First-principles data

## tetragonal Zr₃GeO₈(101) grown on tetragonal AgGaTe₂(101)
r2SCAN+rVV10 results
work of separation: 0.77 J m⁻²
d_min (film–substrate): 1.83 Å

## monoclinic MoO₂(101̄) grown on tetragonal NbGa₃(112)
r2SCAN+rVV10 results
work of separation: 1.65 J m⁻²
d_min (film–substrate): 1.88 Å
work function difference (film minus the substrate): 1.95 eV

## cubic VN(100) grown on trigonal Ge₂Sb₂Te₅(0001)
r2SCAN+rVV10 results
remark: this method failed a lab check: work of separation
work of separation: 0.51 J m⁻²

## Pmc21 AlInN2(110) [wurtzite (10-10)] on P4/nmm BiOI(001)
r2SCAN+rVV10 results
work of separation: 0.37 J m⁻²
d_min (film–substrate): 3.09 Å
interface dipole: 0.45 eV